1. CoCsB3F12 (Cm): PBE+U cell parameter a 8.465 Å, unit-cell edge length b 9.538 Å, lattice parameter c 6.493 Å, ∠(a, c) of the conventional cell 90.30 deg